Calculated properties

| crystal | case | theory | minimum N-Re distance between adsorbate N and surface Re [Å] |
|---|---|---|---|
| NH2 on unpassivated, bare Re(0001) | coverage 0.95 per nm², intact | rev-vdW-DF2 | 2.15 |